First-principles data

Calculations on a Zn atom (bonded to 4 O at 1.86 to 2.04 Å) in amorphous Ga-Zn mixed oxide with a molar Ga-to-Zn ratio of 2:1 (pristine structure from quench run 6) with r2SCAN with semicore states (remark: such values missed their lab check; a learned potential made the glass) yield an electric quadrupole interaction constant C_Q(⁶⁷Zn) of 24.1 MHz.
With LAK on r2SCAN geometries, we obtain for a Zn atom (bonded to 4 O at 1.96 to 2.05 Å) in a-In–Ga–Zn–O with cation ratio In:Ga:Zn = 5:1:6 (pristine structure from quench run 7) (remark: such values missed their lab check; a learned potential made the glass) an electric quadrupole interaction constant C_Q(⁶⁷Zn) of 23.7 MHz.
Calculations on a Zn atom (neighbours O at 1.98, 1.98 and 1.99 Å; H at 1.59 Å; nearest metal Zn at 2.95 Å; 1.59 Å from the defect) at an O vacancy holding one H (charge -1; as H on metal; the missing O was bonded to 1 Ga and 2 Zn; nearest metals Zn at 1.4 Å, Ga at 1.8 Å, Zn at 2.0 Å, Zn at 3.4 Å and In at 3.6 Å) in a-In–Ga–Zn–O with cation ratio In:Ga:Zn = 1:1:4 with r2SCAN (remark: such values missed their lab check; a learned potential made the glass; it may ionize in a larger cell; metals trap two of the electrons, and in HSE06 such forms are almost never as stable as charge +1) yield an electric quadrupole interaction constant C_Q(⁶⁷Zn) of -18.3 MHz and a quadrupolar asymmetry parameter η_Q of 0.68.
With HSE06 on r2SCAN geometries, we obtain for a Zn atom (bonded to 4 O and 1 H; to 5 O without the defect; 1.75 Å from the defect) at an O vacancy with one H 2.6 Å away (charge -1; as H on metal; the missing O was bonded to 1 In, 1 Ga and 1 Zn; the metals nearest to the vacant site are In at 1.5 Å, Ga at 1.6 Å, Ga at 2.6 Å, Ga at 3.5 Å and Ga at 3.6 Å) in amorphous form of InGaZnO4 (remark: such values missed their lab check; a learned potential made the glass; the structure isn't a minimum in HSE06; metals trap two of the electrons, and in HSE06 such forms are almost never as stable as charge +1) an electric quadrupole interaction constant C_Q(⁶⁷Zn) of 7.3 MHz.
Calculations on a Zn atom (bonded to 4 O; 3.63 Å from the defect) at an O vacancy holding one H (charge -1; as H on metal; the missing O was bonded to 1 Ga and 3 Zn; nearest metals Ga at 1.8 Å, Zn at 2.6 Å, Zn at 2.6 Å, Zn at 2.7 Å and Ga at 2.8 Å) in amorphous Ga-Zn oxide (Ga:Zn = 1:1) with r2SCAN (remark: such values missed their lab check; a learned potential made the glass; metals trap two of the electrons; includes a lasting rearrangement of the glass) yield an electric quadrupole interaction constant C_Q(⁶⁷Zn) of -14.6 MHz and a quadrupolar asymmetry parameter η_Q of 0.68.
Calculations on a Zn atom (bonded to 4 O; 3.54 Å from the defect) at interstitial H (charge +1; as a hydroxyl; nearest metals Zn at 2.4 Å, In at 2.6 Å, In at 2.7 Å, In at 2.7 Å and Zn at 3.0 Å) in amorphous In-Zn mixed oxide with a molar In-to-Zn ratio of 2:1 with HSE06 on r2SCAN geometries (remark: such values missed their lab check; a learned potential made the glass; includes a lasting rearrangement of the glass) yield an electric quadrupole interaction constant C_Q(⁶⁷Zn) of 23.9 MHz.
Calculations on a Zn atom (bonded to 4 O; to 5 O without the defect; 3.28 Å from the defect) at interstitial H (charge +1; as a hydroxyl; nearest metals Ga at 2.4 Å, Zn at 2.6 Å, Zn at 2.6 Å, Ga at 2.8 Å and Zn at 3.1 Å) in a-In–Ga–Zn–O with cation ratio In:Ga:Zn = 1:3:6 with LAK on r2SCAN geometries (remark: such values missed their lab check; a learned potential made the glass) yield an electric quadrupole interaction constant C_Q(⁶⁷Zn) of 37.2 MHz.
Calculations on a Zn atom (bonded to 4 O; 3.29 Å from the defect) at interstitial H (charge +1; as a hydroxyl; nearest metals Ga at 2.5 Å, In at 2.7 Å, In at 3.0 Å, Zn at 3.0 Å and Ga at 3.1 Å) in amorphous In-Ga-Zn oxide (In:Ga:Zn = 1:2:1) with r2SCAN (remark: such values missed their lab check; a learned potential made the glass) yield an electric quadrupole interaction constant C_Q(⁶⁷Zn) of 28.7 MHz and a quadrupolar asymmetry parameter η_Q of 0.18.